DFT results

We ran r2SCAN+rVV10 on a neutral As atom on N's site in AlN(101̄0) clean surface (1.23 nm² simulation cell) (remark: includes a rearrangement of the surface) and found that its mean As–host bond length with As two atomic layers below the topmost layer is 2.42 angstrom.